* TaCoAl5 (P4/mmm), Ir substituting for Co, 1 in 4: HSE substitutional energy -1.52 eV
* Cu2ZnGeTe4 (I-42m), lead dopant on a germanium site, 1/4 substitution: BEEF-vdW substitutional energy 0.16 eV
* Ir2CoNiAl4 (P4/mmm), iron dopant on a nickel site, 1/4 substitution: MACE-MPA-0 (machine-learned potential) substitutional energy 0.45 eV
* Cu2ZnSiO4 (C2/m), sulfur dopant on an oxygen site (4-fold site), 1/16 substitution: SevenNet-0 (machine-learned potential) substitutional energy 3.38 eV